Calculated properties

We ran HSEsol on O8Sn3V (space group No. 71) (remark: doubtful: the cell and its end members may not have kept one structure) and found that its mixing energy relative to SnO2 and VO2 in the P42/mnm structure is 11.82 meV/atom.